formation of GeH4 and GeH(OH)(GeH3)2 from H2O and GeH(GeH3)3 in aqueous solution, 1 M undissociated species in pure water, implicit solvent only
functional: LC-ωPBE-D3(BJ)/SMD//B3LYP-D4
remark: checked against only a few measurements
free energy of reaction ΔGr (T = 25 °C): 20.4 kJ mol⁻¹

formation of H2O and SiF(OH)2(OSiH3) from HF and Si(OH)3(OSiH3) in aqueous solution, 1 M undissociated species in pure water, implicit solvent only
functional: PBE0-D3(BJ)/SMD//B3LYP-D4
remark: checked against only a few measurements; the continuum hydrates HF too weakly
free energy of reaction ΔGr (T = 25 °C): -31.6 kJ mol⁻¹

the aqueous reaction HF + GeF(OH)2(OSiH3) → SiH3(OH) + GeF2(OH)2, undissociated molecules at 1 mol/L in pure water, no explicit solvent
functional: LC-ωPBE-D3(BJ)/SMD//B3LYP-D4
remark: checked against only a few measurements; the continuum hydrates HF too weakly
free energy of reaction ΔGr (T = 25 °C): -15.0 kJ mol⁻¹

transformation of Ti(NH2)3(NHTi(NH2)3) into TiF(NH2)3 and Ti(NH2)4 by reaction with HF under aqueous conditions, 1 M undissociated species in pure water, implicit solvent only
functional: ωB97M-V/C-PCM//B3LYP-D4
remark: checked against only a few measurements
free energy of reaction ΔGr (T = 25 °C): -99.6 kJ mol⁻¹

formation of TiF3(OH) and Ti(OH)4 from H2O and Ti(OH)3(OTiF3) in aqueous solution, 1 M undissociated species in pure water, implicit solvent only
functional: ωB97M-V/C-PCM//B3LYP-D4
remark: checked against only a few measurements
free energy of reaction ΔGr (T = 25 °C): 13.5 kJ mol⁻¹

transformation of Si(OH)3(OP(O)(OH)2) into H3PO4 and Si(OH)4 by reaction with H2O under aqueous conditions, 1 M undissociated species in pure water, implicit solvent only
functional: DLPNO-CCSD(T)/CBS//B3LYP-D4 plus ωB97M-V/SMD solvation
remark: checked against only a few measurements
free energy of reaction ΔGr (T = 25 °C): -5.8 kJ mol⁻¹

the aqueous reaction H2O2 + GeHF(GeH3)2 → H2O + GeF(OH)(GeH3)2, undissociated molecules at 1 mol/L in pure water, no explicit solvent
functional: ωB97M-V/C-PCM//B3LYP-D4
remark: checked against only a few measurements
free energy of reaction ΔGr (T = 25 °C): -368.6 kJ mol⁻¹

formation of Si(CH3)(NH2)(OSiH3)2 and SiH3(OH) from Si(CH3)(OSiH3)3 and NH3 in aqueous solution, 1 M undissociated species in pure water, implicit solvent only
functional: r²SCAN-D4/SMD//B3LYP-D4
remark: checked against only a few measurements
free energy of reaction ΔGr (T = 25 °C): 56.4 kJ mol⁻¹

formation of GeF3(SiH3) and SiH4 from HF and GeF2(SiH3)2 in aqueous solution, 1 M undissociated species in pure water, implicit solvent only
functional: LC-ωPBE-D3(BJ)/SMD//B3LYP-D4
remark: checked against only a few measurements; the continuum hydrates HF too weakly
free energy of reaction ΔGr (T = 25 °C): -49.4 kJ mol⁻¹

aqueous reaction H2O + H16O2Si10 (SMILES O[Si]1(O)[SiH]2[SiH2][SiH]3[SiH2][SiH]([SiH2]2)[SiH2][SiH]1[SiH2]3) → H18O3Si10 (SMILES O[Si](O)(O)[SiH]1[SiH2][SiH]2[SiH2][SiH2][SiH2][SiH]([SiH2]2)[SiH2]1), 1 M undissociated species in pure water, implicit solvent only
functional: ωB97M-V/SMD//B3LYP-D4
remark: checked against only a few measurements
free energy of reaction ΔGr (T = 25 °C): -79.0 kJ mol⁻¹
ΔE_rxn (electronic): -101.0 kJ mol⁻¹

formation of H2 and GeH(OH)2(SiH3) from H2O and GeH2(OH)(SiH3) in aqueous solution, 1 M undissociated species in pure water, implicit solvent only
functional: LC-ωPBE-D3(BJ)/SMD//B3LYP-D4
remark: checked against only a few measurements
free energy of reaction ΔGr (T = 25 °C): -13.7 kJ mol⁻¹

the aqueous reaction H2O2 + Y(OH)2(OYF2(H2O))(H2O) → YF2(OOH)(H2O) + Y(OH)3(H2O), undissociated molecules at 1 mol/L in pure water, no explicit solvent
functional: DLPNO-CCSD(T)/CBS//B3LYP-D4 plus ωB97M-V/SMD solvation
remark: checked against only a few measurements
free energy of reaction ΔGr (T = 25 °C): 18.5 kJ mol⁻¹

formation of SiF2(OH)2 and SiH4 from H2O and SiF2(OH)(SiH3) in aqueous solution, 1 M undissociated species in pure water, implicit solvent only
functional: DLPNO-CCSD(T)/CBS//B3LYP-D4 plus ωB97M-V/SMD solvation
remark: checked against only a few measurements
free energy of reaction ΔGr (T = 25 °C): -122.3 kJ mol⁻¹

aqueous process that converts H2O2 + Zn(OH)(OIn(OH)2(H2O))(H2O)2 to In(OH)2(OOH)(H2O) + Zn(OH)2(H2O)2, 1 M undissociated species in pure water, implicit solvent only
functional: r²SCAN-D4/SMD//B3LYP-D4
remark: checked against only a few measurements
free energy of reaction ΔGr (T = 25 °C): 73.7 kJ mol⁻¹

the aqueous reaction NH3 + Ga(OH)2(OGa(OH)2(H2O))(H2O) → Ga(OH)2(NH2)(H2O) + Ga(OH)3(H2O), undissociated molecules at 1 mol/L in pure water, no explicit solvent
functional: LC-ωPBE-D3(BJ)/SMD//B3LYP-D4
remark: checked against only a few measurements
free energy of reaction ΔGr (T = 25 °C): -4.3 kJ mol⁻¹

the aqueous reaction HF + GeF(OH)2(SiH3) → GeF2(OH)2 + SiH4, undissociated molecules at 1 mol/L in pure water, no explicit solvent
functional: ωB97M-V/SMD//B3LYP-D4
remark: checked against only a few measurements; the continuum hydrates HF too weakly
free energy of reaction ΔGr (T = 25 °C): -35.5 kJ mol⁻¹
ΔE_rxn (electronic): -26.2 kJ mol⁻¹

formation of CH3COOH and Si(OGeH3)(OSiH3)3 from CH3C(O)OOH and Si(GeH3)(OSiH3)3 in aqueous solution, 1 M undissociated species in pure water, implicit solvent only
functional: ωB97M-V/C-PCM//B3LYP-D4
remark: checked against only a few measurements
free energy of reaction ΔGr (T = 25 °C): -471.9 kJ mol⁻¹

formation of GeCl(OH)2(SiH3) and SiH4 from HCl and Ge(OH)2(SiH3)2 in aqueous solution, 1 M undissociated species in pure water, implicit solvent only
functional: PBE0-D3(BJ)/SMD//B3LYP-D4
remark: checked against only a few measurements
free energy of reaction ΔGr (T = 25 °C): -69.8 kJ mol⁻¹

formation of Si(OH)2(SiH3)(SnH3) and SiH4 from H2O and Si(OH)(SiH3)2(SnH3) in aqueous solution, 1 M undissociated species in pure water, implicit solvent only
functional: PBE0-D3(BJ)/SMD//B3LYP-D4
remark: checked against only a few measurements
free energy of reaction ΔGr (T = 25 °C): -75.1 kJ mol⁻¹

aqueous process that converts HCl + In(OH)2(OInF(OH)(H2O))(H2O) to InFCl(OH)(H2O) + In(OH)3(H2O), 1 M undissociated species in pure water, implicit solvent only
functional: ωB97M-V/SMD//B3LYP-D4
remark: checked against only a few measurements
free energy of reaction ΔGr (T = 25 °C): -49.9 kJ mol⁻¹
ΔE_rxn (electronic): -30.1 kJ mol⁻¹

transformation of Si(NH2)3(NHSiH3) plus H2SO4 into SiH3(NH2) plus Si(NH2)3(OS(O)2(OH)) under aqueous conditions, 1 M undissociated species in pure water, implicit solvent only
functional: PBE0-D3(BJ)/SMD//B3LYP-D4
remark: checked against only a few measurements
free energy of reaction ΔGr (T = 25 °C): -118.1 kJ mol⁻¹

aqueous reaction HF + Si(OH)3(OSi(OH)(OSi(OH)3)2) → Si(OH)4 + Si(OH)3(OSiF(OH)(OSi(OH)3)), 1 M undissociated species in pure water, implicit solvent only
functional: ωB97M-V/SMD//B3LYP-D4
remark: checked against only a few measurements; the continuum hydrates HF too weakly
free energy of reaction ΔGr (T = 25 °C): -20.0 kJ mol⁻¹
ΔE_rxn (electronic): 1.0 kJ mol⁻¹

formation of H2O and GeF3(OH) from H2O2 and GeHF3 in aqueous solution, 1 M undissociated species in pure water, implicit solvent only
functional: ωB97M-V/SMD//B3LYP-D4
remark: checked against only a few measurements
free energy of reaction ΔGr (T = 25 °C): -348.7 kJ mol⁻¹
ΔE_rxn (electronic): -365.2 kJ mol⁻¹

aqueous process that converts H2O2 + Sc(OH)2(NHSc(OH)2(H2O))(H2O) to Sc(OH)2(OOH)(H2O) + Sc(OH)2(NH2)(H2O), 1 M undissociated species in pure water, implicit solvent only
functional: DLPNO-CCSD(T)/CBS//B3LYP-D4 plus ωB97M-V/SMD solvation
remark: checked against only a few measurements
free energy of reaction ΔGr (T = 25 °C): -62.2 kJ mol⁻¹

the aqueous reaction H2O2 + Si(SiH3)2(OSiH3)2 → H2O + Si(SiH3)(OSiH3)3, undissociated molecules at 1 mol/L in pure water, no explicit solvent
functional: ωB97M-V/SMD//B3LYP-D4
remark: checked against only a few measurements
free energy of reaction ΔGr (T = 25 °C): -549.4 kJ mol⁻¹
ΔE_rxn (electronic): -566.6 kJ mol⁻¹

formation of AsH3 and InF(OH)2(H2O) from HF and In(OH)2(AsH2)(H2O) in aqueous solution, 1 M undissociated species in pure water, implicit solvent only
functional: r²SCAN-D4/SMD//B3LYP-D4
remark: checked against only a few measurements; the continuum hydrates HF too weakly
free energy of reaction ΔGr (T = 25 °C): -1.9 kJ mol⁻¹

the aqueous reaction HF + Si(OH)(NH2)2(N(SiH3)2) → SiF(OH)(NH2)2 + SiH3(NHSiH3), undissociated molecules at 1 mol/L in pure water, no explicit solvent
functional: ωB97M-V/C-PCM//B3LYP-D4
remark: checked against only a few measurements
free energy of reaction ΔGr (T = 25 °C): -81.8 kJ mol⁻¹

the aqueous reaction HF + GeF3(OSiH3) → SiH3(OH) + GeF4, undissociated molecules at 1 mol/L in pure water, no explicit solvent
functional: ωB97M-V/SMD//B3LYP-D4
remark: checked against only a few measurements; the continuum hydrates HF too weakly
free energy of reaction ΔGr (T = 25 °C): -3.0 kJ mol⁻¹
ΔE_rxn (electronic): 1.5 kJ mol⁻¹

formation of H2O and SiF(OH)(OSiH3)2 from HF and Si(OH)2(OSiH3)2 in aqueous solution, 1 M undissociated species in pure water, implicit solvent only
functional: DLPNO-CCSD(T)/CBS//B3LYP-D4 plus ωB97M-V/SMD solvation
remark: checked against only a few measurements; the continuum hydrates HF too weakly
free energy of reaction ΔGr (T = 25 °C): -32.2 kJ mol⁻¹

the aqueous reaction H3PO4 + Si(OH)2(OSiH3)(CH2SiH3) → Si(OH)2(CH2SiH3)(OP(O)(OH)2) + SiH3(OH), undissociated molecules at 1 mol/L in pure water, no explicit solvent
functional: DLPNO-CCSD(T)/CBS//B3LYP-D4 plus ωB97M-V/SMD solvation
remark: checked against only a few measurements
free energy of reaction ΔGr (T = 25 °C): 7.6 kJ mol⁻¹

formation of ZrF4 and Zr(OH)3(NH2) from HF and Zr(OH)3(NHZrF3) in aqueous solution, 1 M undissociated species in pure water, implicit solvent only
functional: DLPNO-CCSD(T)/CBS//B3LYP-D4 plus ωB97M-V/SMD solvation
remark: checked against only a few measurements; the continuum hydrates HF too weakly
free energy of reaction ΔGr (T = 25 °C): -118.6 kJ mol⁻¹

the aqueous reaction Si(OH)2(OSiH3)(CH(CH3)2) + H2O → Si(OH)3(CH(CH3)2) + SiH3(OH), undissociated molecules at 1 mol/L in pure water, no explicit solvent
functional: DLPNO-CCSD(T)/CBS//B3LYP-D4 plus ωB97M-V/SMD solvation
remark: checked against only a few measurements
free energy of reaction ΔGr (T = 25 °C): 8.5 kJ mol⁻¹